DFT results

ScHfIn2 (P4/mmm) | r2SCAN | field gradient Vzz (Sc): 1.25 ×10²¹ V/m² | field gradient's asymmetry (Sc): 0.00 | quadrupole coupling size (Sc): 6.65 MHz | highest NQR line (Sc): 1.42 MHz | field gradient Vzz (Hf): 15.1 ×10²¹ V/m² | field gradient's asymmetry (Hf): 0.00
CsKMg2P2 (P4mm) | r2SCAN+rVV10 | field gradient Vzz (Cs): -3.29 ×10²¹ V/m² | field gradient's asymmetry (Cs): 0.00 | quadrupole coupling size (Cs): 0.273 MHz | highest NQR line (Cs): 0.058 MHz | field gradient Vzz (K): 1.76 ×10²¹ V/m² | field gradient's asymmetry (K): 0.00
LiRaRhF6 (P312) | r2SCAN | field gradient Vzz (Li): 0.011 ×10²¹ V/m² | field gradient's asymmetry (Li): 0.00 | quadrupole coupling size (Li): 0.011 MHz | highest NQR line (Li): 0.005 MHz | field gradient Vzz (Ra): -33.6 ×10²¹ V/m² | field gradient's asymmetry (Ra): 0.00
Mg3HfNi4 (P4/mmm) | r2SCAN | field gradient Vzz (Hf): 5.51 ×10²¹ V/m² | field gradient's asymmetry (Hf): 0.00 | quadrupole coupling size (Hf): 449 MHz | highest NQR line (Hf): 96.2 MHz
Cs2UI5Cl (I4mm) | r2SCAN+U | field gradient Vzz (Cs): 1.24 ×10²¹ V/m² | field gradient's asymmetry (Cs): 0.06 | quadrupole coupling size (Cs): 0.103 MHz | highest NQR line (Cs): 0.022 MHz | field gradient Vzz (Cl): 2.29 ×10²¹ V/m² | field gradient's asymmetry (Cl): 0.27
Cs4OCl2 (C2/m) | r2SCAN+rVV10 | field gradient Vzz (O): -0.38 ×10²¹ V/m² | field gradient's asymmetry (O): 0.96 | quadrupole coupling size (O): 0.238 MHz | highest NQR line (O): 0.063 MHz | field gradient Vzz (Cl): 1.35 ×10²¹ V/m² | field gradient's asymmetry (Cl): 0.13
La2InRhO6 (P2_1/c) | r2SCAN | field gradient Vzz (La): -12.1 ×10²¹ V/m² | field gradient's asymmetry (La): 0.08 | quadrupole coupling size (La): 60.3 MHz | highest NQR line (La): 12.9 MHz | field gradient Vzz (In): -1.56 ×10²¹ V/m² | field gradient's asymmetry (In): 0.38
GdRuC2 (Cmcm) | r2SCAN | field gradient Vzz (Gd): -14.5 ×10²¹ V/m² | field gradient's asymmetry (Gd): 0.89 | quadrupole coupling size (Gd): 447 MHz | highest NQR line (Gd): 251 MHz | field gradient Vzz (Ru): 8.62 ×10²¹ V/m² | field gradient's asymmetry (Ru): 0.82
Sr2Cu3Si2 (C2/m) | r2SCAN | field gradient Vzz (Sr): 10.2 ×10²¹ V/m² | field gradient's asymmetry (Sr): 0.46 | quadrupole coupling size (Sr): 75.4 MHz | highest NQR line (Sr): 12.3 MHz | field gradient Vzz (Si): 2.66 ×10²¹ V/m² | field gradient's asymmetry (Si): 0.16
La2YNi4Ga2 (C2/m) | r2SCAN | field gradient Vzz (Ga): 9.00 ×10²¹ V/m² | field gradient's asymmetry (Ga): 0.24 | quadrupole coupling size (Ga): 37.2 MHz | highest NQR line (Ga): 18.8 MHz
Y3As2S (Immm) | r2SCAN | field gradient Vzz (As): -0.67 ×10²¹ V/m² | field gradient's asymmetry (As): 0.50 | quadrupole coupling size (As): 5.06 MHz | highest NQR line (As): 2.63 MHz | field gradient Vzz (S): 0.71 ×10²¹ V/m² | field gradient's asymmetry (S): 0.19
Ba3Au3Ga (C2/m) | r2SCAN | field gradient Vzz (Ga): 4.68 ×10²¹ V/m² | field gradient's asymmetry (Ga): 0.49 | quadrupole coupling size (Ga): 19.3 MHz | highest NQR line (Ga): 10.0 MHz
Ba3SrPtBi2 (Immm) | r2SCAN+rVV10 | field gradient Vzz (Sr): -2.80 ×10²¹ V/m² | field gradient's asymmetry (Sr): 0.30 | quadrupole coupling size (Sr): 20.7 MHz | highest NQR line (Sr): 3.42 MHz | field gradient Vzz (Bi): -22.3 ×10²¹ V/m² | field gradient's asymmetry (Bi): 0.83
Ra2CdNpO6 (Fm-3m) | r2SCAN+U | field gradient Vzz (Ra): -0.007 ×10²¹ V/m² | field gradient's asymmetry (Ra): 0.00 | field gradient Vzz (Cd): 0.033 ×10²¹ V/m² | field gradient's asymmetry (Cd): 0.00 | field gradient Vzz (O): 3.96 ×10²¹ V/m² | field gradient's asymmetry (O): 0.00
Na3Mg2CoO6 (C2/m) | r2SCAN+U | field gradient Vzz (Mg): 0.92 ×10²¹ V/m² | field gradient's asymmetry (Mg): 0.11 | quadrupole coupling size (Mg): 4.41 MHz | highest NQR line (Mg): 1.32 MHz | field gradient Vzz (Co): 17.4 ×10²¹ V/m² | field gradient's asymmetry (Co): 0.14
LaInGe (Cmcm) | r2SCAN | field gradient Vzz (La): -1.60 ×10²¹ V/m² | field gradient's asymmetry (La): 0.88 | quadrupole coupling size (La): 7.97 MHz | highest NQR line (La): 1.57 MHz | field gradient Vzz (In): -11.9 ×10²¹ V/m² | field gradient's asymmetry (In): 0.33
Rb3VO3Se (P2_1/m) | r2SCAN | field gradient Vzz (V): 6.27 ×10²¹ V/m² | field gradient's asymmetry (V): 0.07 | quadrupole coupling size (V): 7.88 MHz | highest NQR line (V): 1.69 MHz | field gradient Vzz (Se): 11.3 ×10²¹ V/m² | field gradient's asymmetry (Se): 0.02
Tl3SbS4 (P-1) | r2SCAN+rVV10 | field gradient Vzz (Sb): 3.60 ×10²¹ V/m² | field gradient's asymmetry (Sb): 0.20 | quadrupole coupling size (Sb): 47.3 MHz | highest NQR line (Sb): 14.1 MHz
CoTa2S6 (C2/m) | r2SCAN+rVV10 | field gradient Vzz (Co): 8.86 ×10²¹ V/m² | field gradient's asymmetry (Co): 0.64 | quadrupole coupling size (Co): 90.0 MHz | highest NQR line (Co): 18.4 MHz | field gradient Vzz (Ta): -15.3 ×10²¹ V/m² | field gradient's asymmetry (Ta): 0.56
La5Ni2As (I4/mcm) | r2SCAN | field gradient Vzz (Ni): -3.87 ×10²¹ V/m² | field gradient's asymmetry (Ni): 0.05 | quadrupole coupling size (Ni): 15.1 MHz | highest NQR line (Ni): 7.58 MHz | field gradient Vzz (As): -3.38 ×10²¹ V/m² | field gradient's asymmetry (As): 0.00
Ni20Zn3P6 (Fm-3m) | r2SCAN | field gradient Vzz (P): 1.94 ×10²¹ V/m² | field gradient's asymmetry (P): 0.00
Co3Ta2S8 (Pbam) | r2SCAN | field gradient Vzz (Ta): -14.3 ×10²¹ V/m² | field gradient's asymmetry (Ta): 0.12 | quadrupole coupling size (Ta): 1095 MHz | highest NQR line (Ta): 234 MHz
Cs2TlAlF6 (Fm-3m) | r2SCAN | field gradient Vzz (Cs): 0.00 ×10²¹ V/m² | field gradient Vzz (Tl): 0.00 ×10²¹ V/m² | field gradient Vzz (Al): 0.00 ×10²¹ V/m² | field gradient Vzz (F): 6.53 ×10²¹ V/m² | field gradient's asymmetry (F): 0.00
Ca2Au3 (Immm) | r2SCAN | field gradient Vzz (Ca): -1.59 ×10²¹ V/m² | field gradient's asymmetry (Ca): 0.86 | quadrupole coupling size (Ca): 1.56 MHz | highest NQR line (Ca): 0.309 MHz